Calculated properties

With DFT-HSE06, we obtain for orthorhombic CaRh2O4 (Pnma, orthorhombic) a computed smallest direct band-gap energy E_g,dir of 2.77 eV.
With DFT-HSE06, we obtain for orthorhombic RbNa2P (Pmmn, orthorhombic) a computed smallest direct band-gap energy E_g,dir of 0.89 eV.
With r²SCAN+U, we obtain for MnV2O5 (Cmcm) a computed smallest direct band-gap energy E_g,dir of 2.03 eV.
With r²SCAN+rVV10, we obtain for monoclinic Ag2ZnBr2Cl2 (C2, monoclinic) a computed smallest direct band-gap energy E_g,dir of 2.47 eV.
Calculations on LaYV2O8 (I-4m2) with DFT-HSE06 yield a computed smallest direct band-gap energy E_g,dir of 4.64 eV, a density of 4.46 g/cm3 and a formation energy with respect to competing phases of 18 meV per atom.
With DFT-HSE06, we obtain for tetragonal Na2ZnV2O7 (P-421m, tetragonal) a computed smallest direct band-gap energy E_g,dir of 4.89 eV.
Calculations on triclinic Fe2Ti2O7 (P-1, triclinic) with r²SCAN+U yield a computed smallest direct band-gap energy E_g,dir of 2.41 eV.
With DFT-HSE06, we obtain for monoclinic Cd3SbI2Cl (Pm, monoclinic) a computed smallest direct band-gap energy E_g,dir of 1.53 eV.